DFT results

DFT-r2SCAN predicts that RbCrOsO6 [P312] has a sizes of spin moments (with spin-orbit coupling, Cr) of 1.96 μB.
DFT-r2SCAN predicts that YMg2Al6 [P6/mmm] has a states at the Fermi level of 0.37 per eV per atom.